Computed values

When the (100) CaNi3Sb2 surface in C2/m, No. 12 is calculated with PET-MAD, on structures that it relaxed and DFT didn't (remark: on the second side of (100), next to Ni), the H2 dissociation barrier from the adsorbed state, with energies and relaxed structures from a machine-learned interatomic potential is 0.02 eV, the transition-state energy for H2 dissociation (MLIP energies and geometries) is -0.29 eV and the machine-learned force field (MLFF) energy of side-by-side H2 dissociation products at MLFF-optimized geometries is -0.84 eV.
When the (11-21) surface of TaGe2 in P6222 is calculated with PET-MAD, on structures that it relaxed and DFT didn't (remark: on (11−21), next to Ta), the H2 dissociation barrier from the adsorbed state, with energies and relaxed structures from a machine-learned interatomic potential is 0.26 eV, the transition-state energy for H2 dissociation (MLIP energies and geometries) is -0.40 eV and the machine-learned force field (MLFF) energy of side-by-side H2 dissociation products at MLFF-optimized geometries is -0.84 eV.
When the (111) Ni4ScZn surface in F-43m, No. 216 is calculated with PET-MAD, on structures that it relaxed and DFT didn't (remark: on the Zn side of (111), next to Ni), the H2 dissociation barrier from the adsorbed state, with energies and relaxed structures from a machine-learned interatomic potential is 0.08 eV and the transition-state energy for H2 dissociation (MLIP energies and geometries) is -0.71 eV.
When the (011) CoLa6Pd2 surface in P2_1/c, No. 14 is calculated with PET-MAD, on structures that it relaxed and DFT didn't (remark: on (011), next to La), the H2 dissociation barrier from the adsorbed state, with energies and relaxed structures from a machine-learned interatomic potential is 0.01 eV and the transition-state energy for H2 dissociation (MLIP energies and geometries) is -0.23 eV.